First-principles data

PBEsol predicts that the (001) surface of CoCr2Se4 (C2/m) (16.3 Å film) has a surface energy of 1.29 J/m2.
LDA predicts that S3 Zr2 (11-20) (R-3) (6.1 Å film) (remark: doubtful: it includes the strain energy of another functional's geometry) has a surface energy of 0.80 J/m2.